crystal  space group  system  experiment  theory  remark  result
ScTiN₂  R-3m  -  -  DFT (r2SCAN)  -  incompressibility 252 GPa
Mn6CuGeN2  P4/mmm  -  -  DFT (r2SCAN)  the magnetic order is undecided  net spin moment 0.01 μB per atom
Nb₄VSi₃  I4/mcm  -  -  DFT (r2SCAN)  -  G-modulus 118 GPa; E 296 GPa
KFeF₄  Cmcm  -  -  r²SCAN+U  -  G-modulus 26 GPa; E 65 GPa
ordered Sn₀.₉₃₇₅Si₀.₀₆₂₅O₂  Fmmm  -  -  B3LYP  -  crystal density 6.66 g/cm³; formation energy with respect to competing phases 47 meV/atom
CaCu3Se3  R-3  -  -  DFT (r2SCAN)  -  G-modulus 23 GPa; E 60 GPa
Ca₃Ag₂Al₇(10-11) surface  R-3m  -  -  RPBE  -  DFT-RPBE adsorption energy Ead of molecularly adsorbed N₂ -0.17 eV
MgCdSeS  P3m1  -  -  r²SCAN+rVV10  -  incompressibility 56 GPa
YPtZn(210) surface  Pnma  -  -  DFT (r2SCAN)  on (210), C next to Y, H to Pt and Y  kinetic barrier to dissociation of surface-bound CH₄ with the r2SCAN meta-GGA 1.21 eV; activation barrier Ea for dissociative adsorption of CH₄(g) calculated with the r2SCAN functional 0.964 eV; CH₄ dissociation TS energy (r2SCAN) 0.96 eV
NaLuTi2O6  Pmc21  -  -  DFT (r2SCAN)  -  net spin moment 0.00 μB per atom
Ag₈Zn₃CoSc₄F₂₈(1-10) surface  P-1  -  -  DFT (r2SCAN)  -  surface energy 0.60 J m-2
TaRu₇  P-6m2  Cu in dilute solid solution  -  DFT (r2SCAN)  -  enthalpy of dissolution per Cu atom 0.40 eV; enthalpy of solution of Cu at saturation 0.40 eV; volume change per Cu solute atom -1.5 Å³; enthalpy of solution at saturation relative to that from the pure element 0.00 eV
NiMo₆Te₈  P1  -  -  r²SCAN+rVV10  -  formation energy from the elements -0.28 eV/atom
MoO2  Pnma  -  MoO2 (P21/c): density = 6.534 g/cm³  r²SCAN+U  -  crystal density 5.95 g/cm³; formation energy with respect to competing phases 83 meV/atom; electronic DOS g(EF) 0.06 per eV per atom
TiNbC2  R-3m  (10-14) surface  -  DFT (r2SCAN)  on (10−14), O next to Nb, H to C  energy of dissociatively adsorbed H₂O with adjacent fragments, using the r²SCAN functional -0.50 eV
TiV₂C₃  C2/m  -  -  r²SCAN, for its lowest face  -  surface energy γ 1.47 J m-2; work function 4.03 eV